| Formula | Space group | Case | Theory | Computed band gap Eg [eV] | experiment |
|---|---|---|---|---|---|
| CuZn2ScSe4 | I-42m | -1% biaxial strain in the (001) plane | optB86b-vdW | 1.30 | - |
| InGaP2 | Pmn21 | - | PBEsol0 | 2.41 | Ga0.5In0.5P (alloy, F-43m): band gap = 1.98 eV |